| Crystal | Symmetry | Method | Bulk modulus [GPa] | experiment |
|---|---|---|---|---|
| CaCu5-type lanthanum pentanickel | - | DFT (r2SCAN) | 147 | bulk modulus = 127 GPa (hexagonal) |
| Sb2Sn4Te | R-3m, no. 166 | r2SCAN+rVV10 | 47 | - |
| Eu2RuH6 | Fm-3m | r2SCAN+rVV10 | 59 | - |
| Tl2Zr2O7 (thallium zirconium oxide) | Fd-3m, no. 227 | DFT (r2SCAN) | 148 | - |
| CsK5Mg6F18 | P4/mmm | r2SCAN+rVV10 | 80 | - |
| trinickel tellurate (Ni3TeO6) | R3, no. 146 | r2SCAN+U | 182 | - |
| B6Cd4O13 | I-43m, no. 217 | DFT (r2SCAN) | 187 | - |
| NiTc2O8 | C2/m | r2SCAN+U+rVV10 | 24 | - |
| CrTiO3 (chromium titanium oxide) | P-1, no. 2 | r2SCAN+U | 216 | - |
| Ca2PtO4 | P-62m | DFT (r2SCAN) | 141 | - |
| CsFeTe2 (cesium iron telluride) | I4/mcm, no. 140 | r2SCAN+rVV10 | 21 | - |
| Pt3Ga2GeSi3 | Pcca | DFT (r2SCAN) | 151 | - |
| GeSi3O8 | P3221 | DFT (r2SCAN) | 42 | - |
| intermetallic Y3Ga2 | P4/mbm, no. 127 | DFT (r2SCAN) | 65 | - |
| MnSnTe2 (manganese tin telluride) | R-3m, no. 166 | r2SCAN+rVV10 | 50 | - |
| Hf7Al2C5 | R-3m | DFT (r2SCAN) | 171 | - |